{"compound": "PtRu2GaAl2", "space_group": "Cmmm, No. 65", "system": "(1 0 0) surface, 4.2 Å slab", "method": "PBEsol", "remark": "doubtful", "D(EF) [states/eV per atom]": 0.980}
{"compound": "FeNbSe4", "space_group": "Cm, No. 8", "system": "2D slab, 1 monolayer", "method": "r2SCAN+rVV10", "D(EF) [states/eV per atom]": 0.234}
{"compound": "PdAg2", "space_group": "Immm", "system": "(001) surface, 13.0 Å film", "method": "revPBE", "D(EF) [states/eV per atom]": 0.345}
{"compound": "TiAl2", "space_group": "I41/amd", "system": "(001) surface, 18.1 Å film", "method": "SCAN", "D(EF) [states/eV per atom]": 0.357}
{"compound": "WC-type molybdenum mononitride", "system": "(11-20) surface, 10.0 Å slab", "method": "PBEsol", "D(EF) [states/eV per atom]": 0.495}
{"compound": "anti-CdI2-type disilver oxide", "system": "(10-11) surface, 12.1 Å slab", "method": "PBE", "D(EF) [states/eV per atom]": 0.699}
{"compound": "NiSi", "space_group": "Pmmn", "system": "(010) surface, 9.8 Å film", "method": "LDA (VWN)", "D(EF) [states/eV per atom]": 0.361}
{"compound": "Co2NiSi6", "space_group": "I4/mmm, No. 139", "system": "(1 0 0) surface, 5.6 Å slab", "method": "PBE", "D(EF) [states/eV per atom]": 0.431}
{"compound": "beta-cobalt metal", "system": "(1 1 1) surface, 22.1 Å slab", "method": "PBEsol", "D(EF) [states/eV per atom]": 1.123, "spin polarization near the Fermi level [%]": -72.82, "max. atomic spin moment ms [μ_B]": 1.703}
{"compound": "PtNiSi2", "space_group": "Pmc2_1, No. 26", "system": "(0 1 0) surface, 5.9 Å slab", "method": "r²SCAN", "remark": "doubtful", "D(EF) [states/eV per atom]": 0.864}
{"compound": "CdI2-type platinum(IV) selenide", "system": "2D slab, N = 4 layers", "method": "PBE", "D(EF) [states/eV per atom]": 0.178}
{"compound": "ScTaRu2", "space_group": "Fm-3m, No. 225", "system": "(1 1 0) surface, 11.1 Å slab", "method": "LDA", "D(EF) [states/eV per atom]": 0.757}